1. Fm-3m Ca(100) on Cmce Bi2TeO6(010): r2SCAN+rVV10 with HSE06 band edges (remark: this method failed a lab check: a barrier's change between two metals on one substrate) Schottky barrier height for electrons 1.15 eV, Schottky barrier height for holes 1.81 eV
2. GaAs(110) with a PtIn2 overlayer: r2SCAN with HSE06 band edges (remark: this method failed its lab check) Schottky barrier height for electrons 0.82 eV, Schottky barrier height for holes 0.41 eV
3. Si(001) with an Ir2Si overlayer, with Bi segregation: r2SCAN with HSE06 band edges (remark: this method failed its lab check) Schottky barrier height for electrons 0.55 eV, Schottky barrier height for holes 0.57 eV
4. C2/m TaAs2(10-1) on Fm-3m SrSe(100): r2SCAN+rVV10 with HSE06 band edges (remark: this method failed a lab check: a barrier's change between two metals on one substrate) Schottky barrier height for electrons 2.23 eV, Schottky barrier height for holes 0.71 eV
5. Si(110) with an Ir2Si overlayer, with In segregation: r2SCAN with HSE06 band edges (remark: this method failed its lab check) Schottky barrier height for electrons 0.70 eV, Schottky barrier height for holes 0.42 eV
6. P-31m Ta2N(0001) on R3m MoS2(0001): r2SCAN+rVV10 with HSE06 band edges (remark: this method failed a lab check: a barrier's change between two metals on one substrate) Schottky barrier height for electrons 0.61 eV, Schottky barrier height for holes 0.80 eV
7. a-Ti0.6Ga0.4O1.8–4H-SiC interface: r2SCAN with hybrid band edges (remark: a learned potential made the glass; this method failed a lab check: barrier for electrons) conduction-edge offset (barrier for electrons) -0.043 eV
8. ML WSi2N4 on a ZrSiS electrode: r2SCAN+rVV10 with HSE06 band edges (remark: this method failed a lab check: a barrier's change between two contacts, against spectra) Schottky barrier height for electrons 1.894 eV, Schottky barrier height for holes 0.80 eV